Calculations on a defect pair of a copper-on-zinc substitution and a sodium-on-zinc substitution in ZnO (zinc oxide) (charge -1, spin 1/2, about Cs symmetry, nucleus: O with 3 Zn at 1.95 to 1.97 Å and 1 Cu at 2.00 Å, 2.0 Å from the atom with the most spin, mean of 2 alike) with r²SCAN on HSE06 geometries yield an eQV_zz/h at the ¹⁷O nucleus of -0.63 MHz and a Voronoi spin population of the atom of 0.054 electrons.
Calculations on N on O's site next to Na on Mg's site in MgO (Fm-3m) (charge +3, spin 1/2, about C1 symmetry, nucleus: O with 5 Mg at 2.02 to 2.14 Å and 1 Na at 2.27 Å, 2.47 Å from the atom with the most spin) with r²SCAN on HSE06 geometries yield an eQV_zz/h at the ¹⁷O nucleus of 1.21 MHz and a Voronoi spin population of the atom of 0.085 electrons.
Calculations on a molybdenum-on-titanium substitution in rutile (TiO2) (charge +1, spin 1/2, about Cs symmetry, nucleus: O with 1 Mo at 1.96 Å and 2 Ti at 1.97 to 2.01 Å, 1.96 Å from the atom with the most spin, mean of 2 alike) with r²SCAN on HSE06 geometries (remark: its structure isn't quite that of the measured centre) yield an eQV_zz/h at the ¹⁷O nucleus of -1.49 MHz and a Voronoi spin population of the atom of 0.041 electrons.
With r²SCAN on HSE06 geometries, we obtain for a calcium-on-hafnium substitution in monoclinic HfO2 (charge -1, spin 1/2, about C1 symmetry, nucleus: O with 2 Hf at 2.09 to 2.20 Å and 1 Ca at 2.28 Å, with the most spin) (remark: this charge is never the stable one) an eQV_zz/h at the ¹⁷O nucleus of -13.0 MHz and a Voronoi spin population of the atom of 0.730 electrons.
Calculations on Al on Si's site next to N on O's site in ZrSiO4 (I41/amd) (charge +3, spin 1/2, about C1 symmetry, nucleus: O with 1 Si at 1.63 Å and 2 Zr at 2.12 to 2.34 Å, 2.86 Å from the atom with the most spin) with r²SCAN on HSE06 geometries yield an eQV_zz/h at the ¹⁷O nucleus of -2.78 MHz and a Voronoi spin population of the atom of 0.011 electrons.
With r²SCAN on HSE06 geometries, we obtain for a defect pair of a nitrogen-on-oxygen substitution and a zinc-on-aluminum substitution in α-Al2O3 (charge +1, spin 1/2, about C1 symmetry, nucleus: O with 4 Al at 1.85 to 2.01 Å, 2.59 Å from the atom with the most spin) (remark: this charge is never the stable one) an eQV_zz/h at the ¹⁷O nucleus of 1.98 MHz and a Voronoi spin population of the atom of 0.050 electrons.
With r²SCAN on HSE06 geometries, we obtain for Ru on Zr's site in monoclinic ZrO2 (P21/c) (charge -3, spin 1/2, about C1 symmetry, nucleus: O with 3 Zr at 2.07 to 2.16 Å, 2.99 Å from the atom with the most spin) (remark: this charge is never the stable one) an eQV_zz/h at the ¹⁷O nucleus of -0.55 MHz and a Voronoi spin population of the atom of 0.029 electrons.
Calculations on Co on Hf's site in HfSiO4 (I41/amd) (charge -2, spin 3/2, about Cs symmetry, nucleus: O with 1 Si at 1.61 Å, 1 Hf at 2.16 Å and 1 Co at 2.19 Å, 2.19 Å from the atom with the most spin) with r²SCAN on HSE06 geometries (remark: the sign means little, as η is near 1) yield an eQV_zz/h at the ¹⁷O nucleus of 2.61 MHz.
With r²SCAN on HSE06 geometries, we obtain for a defect pair of a carbon-on-oxygen substitution and a lanthanum-on-zirconium substitution in ordered Hf0.5Zr0.5O2 (Pc) (polar orthorhombic phase, Hf and Zr in alternate (001) planes, charge 0, spin 1/2, on the O site with 1 Hf and 2 Zr at a mean 2.11 Å, about C1 symmetry, nucleus: O with 1 C at 1.44 Å, 2 Hf at 2.28 to 2.37 Å and 2 Zr at 2.37 to 2.38 Å, 1.44 Å from the atom with the most spin) an eQV_zz/h at the ¹⁷O nucleus of -6.96 MHz and a Voronoi spin population of the atom of 0.093 electrons.
With r²SCAN on HSE06 geometries, we obtain for Ga on Sn's site next to a vacancy of O in rutile SnO2 (P42/mnm) (charge +2, spin 1/2, about Cs symmetry, nucleus: O with 1 Ga at 2.19 Å and 2 Sn at 2.20 to 2.21 Å, with the most spin) an eQV_zz/h at the ¹⁷O nucleus of -10.1 MHz and a Voronoi spin population of the atom of 0.765 electrons.
With r²SCAN on HSE06 geometries, we obtain for a defect pair of an indium-on-gallium substitution and a gallium vacancy in beta-Ga2O3 (C2/m) (charge -1, spin 1, on the Ga site with 4 O at a mean 1.84 Å and the Ga site with 6 O at a mean 2.00 Å, about Cs symmetry, nucleus: O with 2 Ga at 1.98 Å, with the most spin) an eQV_zz/h at the ¹⁷O nucleus of -13.7 MHz and a Voronoi spin population of the atom of 0.886 electrons.
Calculations on a defect pair of a zinc-on-indium substitution and a zirconium-on-indium substitution in bixbyite In2O3 (Ia-3) (charge +1, spin 1/2, on the In site with 6 O at a mean 2.19 Å and the In site with 6 O at a mean 2.19 Å, about C1 symmetry, nucleus: O with 1 Zn at 2.05 Å and 3 In at 2.19 to 2.24 Å, 2.86 Å from the atom with the most spin) with r²SCAN on HSE06 geometries yield an eQV_zz/h at the ¹⁷O nucleus of -1.52 MHz and a Voronoi spin population of the atom of 0.055 electrons.